First-principles data

HISS + one-dimensional multiphonon theory with HSE06 coupling predicts that substitutional N on the O site in baddeleyite-type HfO2 (on the O site with 3 Hf neighbours at a mean 2.08 Å, net spin 1 μB at charge +2 and 0 μB at charge +1, in a metastable form at charge +1) (remark: it has rearranged away from the named sites; one charge is never the lowest (negative U); the host also self-traps holes; other routes probably dominate; depends on where the coupling is taken; such values missed their lab check badly, and real capture can be far faster) has a hole-capture cross section of the +1 charge state at room temperature, direct multiphonon process of 3.1e-20 cm².
HISS + one-dimensional multiphonon theory with HSE06 coupling predicts that interstitial Ir in beta-Si3N4 in P63/m (net spin 1 μB at charge +2 and 2 μB at charge +1) (remark: the carrier changes its orbital on the way; from an extrapolated curve; other routes probably dominate; depends on where the coupling is taken; such values missed their lab check badly, and real capture can be far faster) has a hole-capture cross section of the +1 charge state at room temperature, direct multiphonon process of 1.7e-22 cm².
r²SCAN + one-dimensional multiphonon theory with HSE06 coupling gives the Ti interstitial in wurtzite GaN (net spin 0 μB at charge +4 and 1 μB at charge +3) (remark: from an extrapolated curve; other routes probably dominate; such values missed their lab check badly, and real capture can be far faster) a σ_n (direct multiphonon, 300 K, q = +4) of 3.5e-20 cm².